Calculated properties

PbSi2Ge3 (F222, No. 22)
functional: LDA
remark: doubtful: it includes the strain energy of another functional's geometry
energy per atom referenced to the C222 atomic arrangement: 4.320 meV/atom

GaAl2P3 (C222_1, No. 20)
functional: PBEsol
energy per atom referenced to the C222 atomic arrangement: -0.045 meV/atom

HfTi3O8 (P2/c), P2/c order with 50% unlike pairs
functional: GFN1-xTB (tight binding)
energy per atom referenced to the C222 atomic arrangement: 6.980 meV/atom

ordered CdSe0.5Te0.5 (C222, No. 21), P-4m2 order
functional: PBEsol
energy per atom referenced to the C222 atomic arrangement: 5.181 meV/atom